Relaxed structures from a DFT study of these cases:
- W on Zn's site with added H near the interface of amorphous Al2O3 on amorphous InGaZn4O7
- W on Zn's site near the interface of amorphous Al2O3 on amorphous InGaZn4O7

They can include metastable forms and reference structures, such as a clean host or a free molecule. Learned potentials proposed many of the starting structures, and made any amorphous part.

A periodic cell (Al52Ga11HIn11O155WZn43, charge +4, net moment 1 μB), relaxed in r2SCAN:
274
Lattice="11 0 0 0 11 0 0 0 25.5228" pbc="T T T"
Al 3.619 1.334 0.046
O 2.188 0.293 0.067
Zn 3.593 4.328 0.067
Zn 2.45 6.803 0.115
Zn 0.547 1.31 0.151
O 5.54 3.894 0.176
O 8.559 7.745 0.211
Al 10.67 4.577 0.344
Zn 10.548 7.894 0.422
Zn 5.101 8.661 0.371
Ga 6.655 0.515 0.494
In 7.532 5.825 0.625
O 6.998 9.74 0.608
O 3.211 8.768 0.742
Zn 8.624 2.357 1.389
O 2.996 5.577 1.443
O 6.011 7.204 1.447
O 3.954 1.895 1.709
O 10.423 1.584 1.821
O 6.859 1.397 2.116
O 7.743 4.02 2.08
O 0.78 7.625 2.146
In 7.724 8.461 2.136
O 10.8 4.468 2.153
In 5.699 3.209 2.266
Zn 4.467 6.493 2.353
Zn 1.294 5.74 2.455
Zn 2.305 8.858 2.484
O 8.701 6.666 2.704
Zn 10.66 10.917 2.73
Ga 3.042 0.943 2.997
O 9.48 9.421 2.997
O 1.668 10.66 3.006
Zn 0.33 2.79 3.159
O 4.911 4.89 3.361
Zn 10.384 7.678 3.518
O 3.734 7.88 3.593
In 8.911 4.83 3.659
O 6.903 9.537 3.73
Zn 6.354 0.546 3.767
O 4.402 10.943 3.802
O 2.146 2.376 3.863
Zn 5.161 8.975 4.312
O 1.861 5.413 4.389
O 5.341 2.47 4.471
In 3.417 3.876 4.617
Ga 8.683 10.032 4.643
O 10.338 0.202 4.799
O 10.164 3.359 4.752
Zn 5.736 5.817 4.899
Zn 2.429 7.24 4.862
O 0.856 8.452 4.869
Zn 1.111 10.407 4.967
O 9.922 6.33 5.139
O 7.699 0.495 5.26
O 7.537 5.008 5.339
Zn 4.362 0.783 5.545
O 6.387 7.463 5.66
In 0.345 4.826 5.775
Zn 9.497 1.655 5.855
O 8.954 8.723 5.926
Ga 8.173 6.885 5.971
O 4.598 4.716 6.099
O 2.508 0.194 6.187
In 6.408 3.259 6.204
O 4.502 9.601 6.171
In 10.796 7.997 6.62
O 1.811 3.591 6.689
O 2.849 7.617 6.759
Zn 1.554 1.663 6.943
O 5.376 1.4 7.034
Zn 7.078 0.296 7.111
O 8.078 2.18 7.224
Zn 5.797 8.309 7.348
W 3.061 9.42 7.297
O 0.497 6.178 7.476
O 10.759 1.467 7.585
O 1.114 9.436 7.591
O 8.697 6.944 7.816
Zn 4.681 5.193 7.961
O 6.224 4.043 8.198
Zn 2.207 6.674 8.342
H 4.146 8.512 8.277
O 6.775 9.773 8.329
Ga 1.971 3.819 8.548
O 5.672 6.763 8.536
Zn 4.279 1.36 8.582
Zn 9.806 2.813 8.624
Zn 0.214 10.884 8.674
O 3.451 10.491 8.753
O 2.567 2.121 8.927
Zn 7.333 5.647 8.855
Zn 7.064 2.516 8.951
Zn 10.192 5.737 8.99
O 3.13 5.111 9.144
O 8.781 4.417 9.323
In 8.348 8.592 9.254
O 0.398 4.006 9.45
O 9.636 10.172 9.611
O 5.713 1.362 9.948
O 2.373 7.756 9.867
O 8.63 2.047 10.119
Zn 5.801 10.348 10.229
O 10.456 7.161 10.276
Zn 5.557 7.272 10.396
O 1.187 10.979 10.355
O 7.555 7.102 10.454
Ga 8.706 0.367 10.802
In 2.83 9.611 10.776
In 2.176 1.723 11.034
Ga 1.09 7.263 11.087
O 4.804 8.916 11.126
Ga 8.467 3.691 11.167
Zn 3.501 5.127 11.232
O 7.418 10.169 11.226
O 6.624 3.9 11.308
Ga 5.433 2.474 11.415
Zn 0.432 4.412 11.421
O 3.745 3.208 11.527
Zn 10.823 9.964 11.507
O 3.583 0.331 11.764
Zn 8.996 6.963 11.774
O 9.628 4.973 11.859
O 4.965 6.183 11.943
O 1.744 5.777 12.061
O 1.251 8.795 12.09
O 9.803 0.411 12.248
O 0.743 2.673 12.191
O 9.489 8.639 12.686
Zn 6.479 5.295 12.767
O 8.476 2.644 12.873
Zn 4.778 7.894 12.966
O 5.701 1.568 13.085
Zn 7.86 9.621 13.064
Ga 10.201 2.001 13.179
Al 4.166 0.535 13.4
O 7.99 6.229 13.626
Zn 9.682 5.317 13.842
Zn 0.072 8.559 13.769
O 3.068 7.557 13.871
Zn 4.33 3.286 14.016
Al 2.078 6.088 14.013
Ga 7.144 2.37 14.109
O 6.362 8.389 14.051
O 3.231 1.693 14.221
Zn 1.59 2.672 14.169
O 6.196 4.024 14.305
O 2.769 4.444 14.257
O 0.294 6.648 14.294
O 4.253 10 14.317
O 10.525 3.732 14.391
O 0.212 1.253 14.465
O 7.241 10.69 14.578
O 1.285 9.644 14.843
Al 7.5 7.334 14.945
Al 2.899 8.937 14.959
Al 5.813 9.82 15.251
Al 0.362 10.973 15.583
O 7.849 1.906 15.758
O 8.904 7.755 15.915
O 9.711 10.341 15.912
Al 8.167 0.189 15.979
O 4.467 5.774 15.972
O 1.98 6.022 16.014
Al 10.768 3.729 16.11
Al 5.936 4.675 16.05
O 6.555 6.415 16.15
Al 0.337 6.665 16.121
O 4.588 3.282 16.15
Al 2.948 4.375 16.167
O 1.504 3.224 16.255
O 5.355 0.205 16.525
O 10.234 5.399 16.629
O 3.193 8.42 16.605
O 6.366 8.93 16.685
O 7.497 4.224 16.911
O 0.327 8.185 17.041
Al 9.688 8.907 16.976
O 0.854 0.519 17.1
Al 4.842 1.802 17.116
O 9.851 2.882 17.272
Al 3.499 6.532 17.398
Al 7.984 2.548 17.527
Al 1.602 1.966 17.556
Al 8.706 5.33 17.604
O 7.752 0.054 17.714
Al 6.401 7.509 17.825
O 3.284 1.534 17.919
O 3.124 4.736 17.908
Al 1.912 8.675 17.85
Al 6.099 10.284 17.976
O 6.181 2.422 18.162
O 5.004 6.596 18.442
O 7.799 6.59 18.447
O 2.378 7.186 18.609
O 9.469 9.44 18.656
O 2.24 10.051 18.847
O 1.107 2.951 18.922
O 8.776 1.923 19.115
Al 10.214 3.061 19.148
O 5.993 8.853 19.078
O 9.204 4.584 19.156
O 5.116 0.188 19.302
Al 8.953 0.157 19.251
Al 3.346 0.364 19.264
Al 2.527 4.197 19.478
Al 5.752 3.116 19.72
O 6.456 4.723 20.035
O 3.948 3.108 20.092
O 1.132 5.285 20.06
Al 5.173 5.947 20.081
O 0.711 8.416 20.125
Al 9.981 8.532 20.068
Al 8.154 5.628 20.168
O 10.676 0.259 20.26
Al 2 6.959 20.327
O 9.234 7.049 20.441
Al 1.185 10.15 20.422
O 3.557 5.576 20.629
Al 5.033 8.656 20.567
O 7.763 10.806 20.559
O 2.447 0.444 20.792
Al 6.119 0.362 20.869
O 10.556 3.018 20.968
O 3.295 8.341 20.958
O 5.92 2.089 21.144
O 5.845 7.169 21.188
Al 0.582 4.364 21.433
O 5.282 10.005 21.649
Al 10.753 1.415 21.692
O 9.528 9.199 21.665
Al 4.264 2.637 21.845
O 8.383 5.55 22.027
O 2.19 3.771 22.076
O 1.813 6.63 22.135
Al 9.004 7.308 22.189
Al 8.4 10.488 22.239
O 0.958 10.066 22.354
O 9.239 1.125 22.536
Al 3.284 5.345 22.512
Al 2.361 0.322 22.58
Al 2.947 8.093 22.724
O 3.971 1.156 22.777
O 4.713 4.095 22.811
O 6.831 0.335 22.995
O 1.072 1.602 22.973
O 10.796 4.813 22.98
O 7.621 7.939 23.023
Al 5.957 7.24 23.086
O 4.188 6.859 23.167
Al 8.962 4.577 23.338
O 10.405 7.494 23.289
O 7.553 3.388 23.396
Al 10.607 9.318 23.373
Al 5.069 10.579 23.383
Al 7.9 1.669 23.547
O 3.253 9.859 23.497
Al 0.776 6.362 23.643
Al 1.642 3.257 23.785
O 8.955 9.951 23.915
Al 6.041 4.221 23.986
O 2.312 5.119 24.125
O 5.759 8.888 24.099
O 6.505 5.892 24.211
O 1.896 7.887 24.192
Al 7.704 8.886 24.569
O 3.016 2.718 24.764
Al 2.113 9.56 25.009
O 5.051 0.411 25.1
O 0.397 3.16 25.121
O 9.062 4.736 25.132
O 0.289 9.56 25.096
O 8.023 1.494 25.28
O 0.368 6.137 25.447

A periodic cell (Al52Ga11HIn11O155WZn43, charge +4, net moment 1 μB), relaxed in r2SCAN:
274
Lattice="11 0 0 0 11 0 0 0 25.5228" pbc="T T T"
O 2.132 0.289 0.017
Al 3.572 1.319 0.032
O 0.334 6.207 0.006
Zn 10.283 7.87 0.012
Zn 0.528 1.362 0.097
Zn 3.593 4.328 0.052
Zn 2.427 6.799 0.109
O 8.382 7.692 0.144
O 5.56 3.951 0.169
Zn 5.038 8.637 0.34
Al 10.619 4.61 0.355
Ga 6.601 0.501 0.486
In 7.402 5.747 0.601
O 6.919 9.723 0.575
O 3.14 8.752 0.723
Zn 8.6 2.295 1.387
O 2.969 5.559 1.419
O 5.943 7.176 1.397
O 3.942 1.859 1.692
O 10.417 1.56 1.772
O 6.84 1.352 2.108
O 7.747 3.971 2.066
In 7.642 8.43 2.089
O 10.765 4.434 2.157
In 5.703 3.18 2.26
Zn 4.436 6.469 2.357
Zn 1.319 5.588 2.489
Zn 2.421 8.894 2.516
Zn 10.651 10.832 2.553
O 8.592 6.613 2.695
O 1.032 7.494 2.861
O 9.477 9.36 2.851
Ga 3.052 0.937 3.022
O 1.653 10.646 2.958
Zn 0.305 2.713 3.17
O 4.898 4.863 3.32
Zn 10.204 7.554 3.415
O 3.808 7.86 3.595
In 8.918 4.754 3.656
O 6.891 9.561 3.672
Zn 6.271 0.593 3.814
O 2.131 2.336 3.864
O 4.35 10.925 3.864
O 5.407 2.479 4.378
O 1.908 5.27 4.433
Zn 5.228 8.89 4.412
Ga 8.647 10.047 4.511
In 3.464 3.787 4.63
Zn 2.269 7.176 4.574
O 10.271 0.21 4.663
O 10.179 3.298 4.755
Zn 5.771 5.759 4.832
Zn 1.027 10.526 4.874
O 9.986 6.237 5.085
O 7.702 0.493 5.233
O 7.563 4.951 5.352
O 1.367 8.655 5.496
O 6.444 7.406 5.558
O 9.066 8.603 5.582
Zn 4.304 0.415 5.722
Zn 9.492 1.635 5.842
In 0.383 4.747 5.807
Ga 8.218 6.836 5.873
O 4.662 4.681 6.064
O 2.372 0.062 6.225
In 6.365 3.18 6.177
O 4.542 9.437 6.242
O 1.841 3.516 6.747
In 10.675 7.986 6.757
O 5.327 1.323 6.994
O 3.107 7.395 6.982
W 2.71 9.146 6.99
Zn 7.088 0.334 7.101
Zn 1.674 1.593 7.118
O 8.069 2.196 7.194
Zn 5.887 8.317 7.236
O 0.487 6.136 7.474
O 10.8 1.409 7.603
O 8.766 7.089 7.737
Zn 4.672 5.279 7.892
O 0.977 9.267 7.922
O 6.87 9.747 8.157
O 5.838 3.727 8.258
H 4.459 10.323 8.386
Zn 2.081 6.628 8.481
O 5.733 6.787 8.483
Zn 4.605 2.13 8.605
Ga 2.018 3.766 8.604
O 3.574 9.977 8.595
Zn 9.991 2.784 8.699
Zn 0.262 10.893 8.788
Zn 7.417 5.854 8.885
O 2.708 2.087 8.976
Zn 7.314 2.735 8.955
Zn 10.197 5.729 9.007
O 3.154 5.091 9.132
O 8.677 4.453 9.222
In 8.28 8.779 9.344
O 0.401 4.019 9.442
O 9.668 10.265 9.719
O 5.905 1.489 10.004
O 2.487 7.581 10.035
O 8.8 2.14 10.184
O 10.493 7.149 10.28
O 1.315 0.025 10.443
O 7.578 7.182 10.437
Zn 5.556 7.292 10.377
In 2.854 9.537 10.701
Zn 5.644 10.612 10.731
Ga 8.709 0.45 10.858
Ga 8.498 3.729 11.245
Zn 3.485 5.238 11.204
Ga 1.081 7.26 11.18
O 4.824 8.868 11.174
O 7.426 10.204 11.207
In 2.316 1.724 11.269
O 6.688 4.036 11.326
Ga 5.514 2.621 11.413
O 3.816 3.311 11.464
Zn 0.466 4.407 11.453
O 3.906 0.246 11.563
Zn 10.875 10.056 11.588
O 9.656 5.013 11.834
Zn 9.014 6.997 11.767
O 4.992 6.201 11.94
O 0.618 2.641 12.115
O 1.731 5.763 12.108
O 1.263 8.831 12.106
O 9.73 0.392 12.359
O 9.494 8.666 12.672
Zn 6.488 5.365 12.826
O 8.42 2.653 12.898
Zn 4.796 7.882 12.991
O 5.647 1.685 13.128
Zn 7.918 9.692 13.092
Ga 10.158 2.024 13.213
Al 4.195 0.529 13.295
O 2.93 1.658 13.506
O 8.031 6.29 13.602
Zn 9.712 5.37 13.845
Zn 0.029 8.564 13.812
Zn 4.231 3.268 13.929
O 3.076 7.554 13.887
Al 2.077 6.085 14.09
O 6.389 8.427 14.053
Ga 7.102 2.448 14.174
Zn 1.494 2.734 14.218
O 2.666 4.402 14.232
O 0.293 6.656 14.295
O 4.242 10.062 14.29
O 10.456 3.745 14.415
O 6.166 4.087 14.354
O 0.168 1.292 14.505
O 7.214 10.748 14.568
O 1.262 9.675 14.827
Al 7.606 7.415 14.949
Al 2.884 8.97 14.931
Al 5.812 9.822 15.249
Al 0.347 -0.001 15.595
O 7.805 1.931 15.784
O 9.103 7.824 15.801
O 4.218 2.874 15.878
O 9.69 10.408 15.94
Al 8.132 0.217 15.994
Al 6.045 4.918 16.001
O 4.383 5.475 16.037
O 1.945 6.031 16.041
Al 10.705 3.741 16.146
O 6.742 6.519 16.146
Al 0.29 6.693 16.135
Al 2.99 4.264 16.153
O 1.427 3.214 16.278
O 5.301 0.142 16.54
O 10.182 5.418 16.645
O 3.238 8.482 16.559
O 6.499 8.976 16.67
O 7.454 4.24 16.939
Al 9.742 8.957 16.972
O 0.858 0.501 17.118
Al 4.738 1.738 17.08
O 0.368 8.219 17.064
O 9.793 2.869 17.299
Al 3.472 6.366 17.384
Al 7.906 2.56 17.545
Al 1.555 1.97 17.592
Al 8.643 5.372 17.61
O 7.718 0.118 17.735
Al 6.399 7.495 17.761
Al 1.987 8.664 17.808
O 3.068 4.612 17.939
O 3.227 1.521 17.983
Al 6.088 10.278 17.971
O 6.059 2.453 18.095
O 5.004 6.543 18.375
O 7.769 6.616 18.519
O 2.408 7.165 18.582
O 9.44 9.451 18.654
O 2.245 10.019 18.861
O 1.029 2.924 18.971
O 5.908 8.832 19.024
Al 8.915 0.179 19.249
O 8.688 1.954 19.162
Al 10.14 3.075 19.165
O 9.163 4.605 19.159
O 5.104 0.187 19.303
Al 3.329 0.343 19.283
Al 2.458 4.151 19.507
Al 5.683 3.108 19.685
O 6.408 4.701 20.032
O 1.085 5.294 20.046
Al 5.136 5.934 20.029
O 3.894 3.084 20.133
O 0.689 8.413 20.134
Al 9.963 8.525 20.053
Al 8.111 5.649 20.161
O 10.644 0.277 20.25
Al 1.971 6.957 20.293
Al 1.157 10.151 20.395
O 9.262 7.03 20.469
Al 4.984 8.652 20.53
O 3.523 5.571 20.618
O 7.73 10.775 20.552
O 2.412 0.438 20.797
Al 6.093 0.35 20.854
O 3.257 8.335 20.945
O 10.475 3.048 21.006
O 5.906 2.081 21.121
O 5.795 7.162 21.145
Al 0.505 4.409 21.428
O 5.241 9.995 21.628
Al 10.713 1.43 21.685
O 9.518 9.2 21.667
Al 4.277 2.607 21.841
O 8.315 5.571 22.031
O 2.102 3.812 22.076
O 1.763 6.639 22.117
Al 8.964 7.314 22.188
Al 8.345 10.464 22.229
O 0.915 10.088 22.348
O 9.208 1.092 22.538
Al 3.234 5.342 22.481
Al 2.317 0.327 22.576
Al 2.908 8.087 22.701
O 3.937 1.147 22.781
O 4.654 4.071 22.817
O 7.554 7.984 22.947
O 6.788 0.324 22.982
O 1.034 1.615 22.981
O 10.735 4.88 22.983
Al 5.907 7.229 23.023
O 4.141 6.846 23.145
Al 8.914 4.594 23.329
Al 10.555 9.37 23.316
O 7.528 3.38 23.386
O 10.346 7.515 23.354
Al 5.015 10.572 23.359
Al 7.866 1.655 23.533
O 3.203 9.849 23.48
Al 0.764 6.366 23.638
Al 1.611 3.278 23.774
Al 6.012 4.222 23.941
O 8.892 9.929 23.915
O 2.257 5.139 24.128
O 6.468 5.892 24.141
O 5.689 8.872 24.068
O 1.855 7.879 24.177
Al 7.583 8.892 24.521
O 2.976 2.726 24.774
Al 2.05 9.552 24.982
O 5.002 0.398 25.08
O 0.356 3.215 25.099
O 9.024 4.783 25.12
O 0.225 9.548 25.073
O 7.973 1.477 25.265

A periodic cell (Al52Ga11HIn11O155WZn43, charge +4, net moment 1 μB), relaxed in r2SCAN:
274
Lattice="11 0 0 0 11 0 0 0 25.5228" pbc="T T T"
O 2.152 0.302 0.018
Al 3.591 1.334 0.002
O 0.343 6.226 0.018
Zn 10.287 7.887 0.023
Zn 0.539 1.37 0.068
Zn 3.595 4.348 0.068
Zn 2.441 6.803 0.111
O 8.383 7.69 0.133
O 5.566 3.968 0.171
Zn 5.053 8.624 0.349
Al 10.636 4.626 0.363
Ga 6.614 0.504 0.484
In 7.405 5.745 0.596
O 6.921 9.725 0.585
O 3.156 8.756 0.732
Zn 8.624 2.307 1.38
O 2.984 5.585 1.446
O 5.952 7.166 1.416
O 3.975 1.874 1.665
O 10.444 1.577 1.76
O 6.837 1.372 2.11
O 7.757 3.971 2.068
In 7.671 8.419 2.081
O 10.8 4.443 2.164
In 5.706 3.184 2.253
Zn 4.459 6.461 2.405
Zn 1.327 5.635 2.525
Zn 2.463 8.873 2.534
Zn 10.713 10.84 2.517
O 8.641 6.628 2.698
O 9.495 9.408 2.776
O 1.048 7.529 2.927
O 1.699 10.643 2.932
Ga 3.082 0.928 2.963
Zn 0.351 2.705 3.164
O 4.922 4.828 3.348
Zn 10.21 7.612 3.492
In 8.98 4.751 3.629
O 3.856 7.866 3.658
O 6.936 9.542 3.676
Zn 6.341 0.516 3.769
O 4.388 10.917 3.838
O 2.187 2.33 3.852
Zn 5.273 8.921 4.438
O 5.333 2.43 4.509
O 1.941 5.318 4.462
Ga 8.732 10.053 4.465
Zn 2.289 7.233 4.648
O 10.359 0.2 4.651
In 3.452 3.83 4.685
O 10.24 3.272 4.752
Zn 5.807 5.75 4.858
Zn 1.121 10.525 4.86
O 10.021 6.15 5.074
O 7.783 0.502 5.169
O 7.599 4.918 5.298
O 9.215 8.527 5.401
Zn 4.305 0.908 5.509
O 6.516 7.392 5.555
O 1.442 8.72 5.56
Zn 9.558 1.635 5.809
In 0.424 4.733 5.832
Ga 8.294 6.801 5.844
O 4.699 4.678 6.102
O 2.512 0.163 6.198
In 6.458 3.221 6.22
O 4.745 9.539 6.346
O 1.926 3.516 6.732
In 10.75 8.013 6.753
H 5.15 10.326 6.764
O 5.41 1.219 7.044
Zn 7.278 0.295 7.075
Zn 1.627 1.612 7.103
O 3.245 7.64 7.097
O 8.116 2.143 7.198
W 2.73 9.356 7.16
Zn 6.005 8.213 7.296
O 0.604 6.174 7.442
O 10.782 1.44 7.603
O 8.889 7.082 7.674
O 0.976 9.378 7.942
Zn 4.75 5.196 7.95
O 7.12 9.657 8.025
O 6.301 4.035 8.193
Zn 2.23 6.607 8.422
O 5.728 6.777 8.522
Zn 4.323 1.096 8.65
Ga 2.11 3.717 8.62
Zn 9.902 2.835 8.656
O 3.553 10.205 8.652
Zn 7.12 2.488 8.938
Zn 7.37 5.637 8.898
Zn 0.231 10.988 8.862
O 2.638 1.995 8.99
Zn 10.284 5.751 8.971
O 3.227 5.06 9.14
O 8.86 4.45 9.275
In 8.426 8.64 9.307
O 0.484 4.017 9.411
O 9.674 10.236 9.748
O 5.786 1.424 9.974
O 2.443 7.589 9.999
O 8.688 2.083 10.133
O 10.455 7.199 10.242
O 7.6 7.094 10.397
Zn 5.6 7.284 10.396
O 1.27 0.034 10.509
In 2.828 9.537 10.671
Ga 8.673 0.408 10.849
Zn 5.617 10.529 10.807
Ga 1.05 7.266 11.148
Ga 8.5 3.721 11.169
Zn 3.47 5.244 11.226
O 4.776 8.816 11.196
O 7.4 10.164 11.221
In 2.271 1.722 11.313
O 6.67 3.998 11.269
Ga 5.457 2.611 11.369
Zn 0.449 4.405 11.4
O 3.771 3.309 11.48
O 3.882 0.229 11.573
Zn 10.848 10.048 11.627
O 9.648 5.003 11.844
Zn 8.99 6.966 11.777
O 5 6.174 11.947
O 0.574 2.654 12.12
O 1.705 5.771 12.087
O 1.248 8.815 12.104
O 9.677 0.384 12.368
O 9.478 8.637 12.683
Zn 6.496 5.318 12.803
O 8.404 2.674 12.873
Zn 4.783 7.846 13.004
O 5.624 1.683 13.101
Zn 7.917 9.686 13.099
Ga 10.124 2.023 13.211
Al 4.174 0.525 13.301
O 2.904 1.652 13.517
O 8.014 6.267 13.606
Zn 9.697 5.34 13.836
Zn 0.026 8.54 13.809
Zn 4.213 3.267 13.92
O 3.061 7.542 13.893
Ga 7.089 2.439 14.146
Al 2.053 6.08 14.084
O 6.374 8.415 14.063
Zn 1.462 2.739 14.222
O 2.646 4.401 14.227
O 6.151 4.075 14.349
O 0.275 6.637 14.301
O 4.228 10.059 14.299
O 10.434 3.724 14.435
O 0.156 1.271 14.479
O 7.198 10.745 14.566
O 1.25 9.66 14.831
Al 7.599 7.401 14.945
Al 2.874 8.96 14.932
Al 5.801 9.813 15.248
Al 0.336 10.993 15.585
O 7.794 1.933 15.767
O 9.092 7.817 15.804
O 4.201 2.875 15.873
O 9.678 10.406 15.939
Al 8.122 0.22 15.985
Al 6.036 4.913 15.995
O 4.375 5.476 16.034
O 1.932 6.027 16.045
Al 2.977 4.269 16.149
Al 0.276 6.687 16.139
Al 10.689 3.739 16.16
O 6.739 6.513 16.154
O 1.413 3.215 16.281
O 5.29 0.143 16.542
O 3.23 8.47 16.562
O 10.171 5.413 16.659
O 6.493 8.979 16.674
O 7.442 4.233 16.942
Al 9.731 8.955 16.97
O 0.853 0.5 17.106
Al 4.726 1.74 17.074
O 0.356 8.214 17.07
O 9.78 2.857 17.307
Al 3.464 6.375 17.377
Al 7.894 2.549 17.54
Al 1.545 1.969 17.591
Al 8.626 5.37 17.613
O 7.712 0.135 17.732
Al 6.395 7.497 17.761
Al 1.976 8.664 17.809
O 3.063 4.616 17.937
O 3.218 1.524 17.985
Al 6.083 10.282 17.968
O 6.046 2.451 18.094
O 4.996 6.551 18.375
O 7.76 6.617 18.527
O 2.402 7.168 18.585
O 9.433 9.457 18.654
O 2.238 10.022 18.86
O 1.019 2.925 18.971
O 5.91 8.838 19.027
Al 8.91 0.185 19.248
O 8.674 1.958 19.175
Al 10.128 3.076 19.171
O 9.156 4.608 19.164
O 5.098 0.186 19.304
Al 3.325 0.344 19.281
Al 2.45 4.152 19.501
Al 5.676 3.112 19.683
O 6.401 4.704 20.037
Al 5.132 5.939 20.026
O 3.887 3.091 20.137
O 1.085 5.298 20.052
O 0.687 8.418 20.139
Al 9.961 8.531 20.052
Al 8.108 5.655 20.165
O 10.645 0.283 20.253
Al 1.972 6.961 20.296
Al 1.157 10.155 20.397
O 9.26 7.038 20.471
Al 4.985 8.659 20.53
O 3.521 5.581 20.622
O 7.729 10.777 20.556
O 2.414 0.442 20.8
Al 6.091 0.353 20.846
O 3.258 8.345 20.948
O 10.474 3.054 21.014
O 5.898 2.082 21.121
O 5.795 7.166 21.144
Al 0.504 4.415 21.433
O 5.245 10.001 21.632
Al 10.715 1.435 21.688
O 9.523 9.207 21.67
Al 4.274 2.613 21.843
O 8.32 5.577 22.038
O 2.102 3.822 22.085
O 1.766 6.65 22.122
Al 8.969 7.322 22.191
Al 8.346 10.467 22.231
O 0.919 10.095 22.353
O 9.212 1.094 22.542
Al 3.237 5.352 22.482
Al 2.32 0.331 22.579
Al 2.911 8.096 22.703
O 3.934 1.159 22.796
O 4.656 4.078 22.818
O 7.556 7.997 22.94
O 6.794 0.327 22.991
O 1.036 1.62 22.993
O 10.741 4.891 22.989
Al 5.91 7.236 23.019
O 4.144 6.855 23.148
Al 8.921 4.601 23.335
Al 10.559 9.379 23.32
O 7.534 3.386 23.395
O 10.35 7.525 23.361
Al 5.024 10.574 23.361
Al 7.872 1.66 23.536
O 3.211 9.855 23.485
Al 0.769 6.381 23.644
Al 1.615 3.295 23.778
Al 6.015 4.231 23.937
O 8.897 9.934 23.921
O 2.264 5.156 24.137
O 6.474 5.9 24.138
O 5.694 8.875 24.075
O 1.863 7.89 24.185
Al 7.585 8.896 24.519
O 2.982 2.751 24.778
Al 2.063 9.559 24.99
O 5.019 0.406 25.075
O 0.364 3.231 25.1
O 9.037 4.787 25.128
O 0.235 9.564 25.08
O 7.984 1.482 25.27
